Calculated properties

At the BEEF-vdW level, LaNi2AsN (Cmcm) (remark: doubtful: it includes the strain energy of another functional's geometry) shows an E_f of -0.72 eV atom⁻¹. At the PBEsol level, the (101̄0) face of Pt₃Ag₂ (P3̄m1) (9.5 Å thick) shows a DOS near EF (about ±0.2 eV) of 0.854 states/eV per atom. According to HSE06, the (1 0 0) face of Pu₂Ni₂In (P4/mbm) (3.5 Å thick) (remark: not the ground state) has a calculated bandgap energy of 0.00 eV. According to vdW-DF-cx, Sb_{Ti} in CaTi₂O₄ (Cmcm) (sublattice concentration 1/12) has a DOS near EF (about ±0.4 eV) of 0.393 states/eV per atom. According to r2SCAN, the (100) surface of Rh2CoSb (I4/mmm) (3.9 Å film) has a work function of 4.49 eV. At the r2SCAN level, V_{Hf}⁰ (site 3 of 3) in MgHf₃Pd₄ (P4/mmm) (pure-element reservoirs, 32-atom supercell) shows a defect formation energy of 1.28 eV. According to r2SCAN, Ta4Mo2C5 (C2) has a DOS near EF (about ±0.4 eV) of 0.374 states/eV per atom and an E_mix (ref. Mo₆C₅ and Ta₆C₅, both C2/m) of -14.55 meV per atom. At the PBEsol level, Pt₃Pd (P6₃/mmc) shows an E_f of 0.03 eV atom⁻¹.